Simulation summary

## rhombohedral AlPrO<sub>3</sub>
GGA-PBEsol results
energy to promote an f electron to empty band states (Hubbard-I limit): 5.6 eV

## monoclinic Ga<sub>4</sub>Zn<sub>2</sub>Se<sub>5</sub>S<sub>3</sub> [P2<sub>1</sub>]
r²SCAN results
mass per unit volume: 4.68 g/cm3
energy above the convex hull of competing phases: 16 meV/atom
E<sub>coh</sub>: 3.36 eV atom⁻¹